Computed values

r2SCAN+rVV10 gives the tetragonal BeHg3Se4 (001) surface (space group I-42m, no. 121) an ionization potential of 5.53 eV.
r2SCAN+U predicts that the (010) surface of BaMn2Fe4O11 (space group Cc) has an ionization potential of 5.62 eV.
DFT (r2SCAN) predicts that the monoclinic Ca4PI5 (100) surface (space group C2/m, no. 12) has an ionization potential of 5.23 eV.
DFT (r2SCAN) predicts that the alpha-MgLiP (110) surface has an ionization potential of 4.82 eV.
DFT (r2SCAN) gives the cubic In5Y3O12 (110) surface (space group Ia-3d, no. 230) an ionization potential of 5.47 eV.
DFT (r2SCAN) predicts that the corundum-type diindium trioxide (01-12) surface has an ionization potential of 6.17 eV. Experiment gives In2O3 (Ia-3) an ionisation energy of 8.15 eV.
DFT (r2SCAN) gives the rhombohedral Ba3Sb2O8 (10-11) surface (space group R-3m, no. 166) an ionization potential of 4.83 eV.
r2SCAN+D4 predicts that the monoclinic C14S4F8 (10-2) surface (space group P21/c, no. 14) has an ionization potential of 5.75 eV.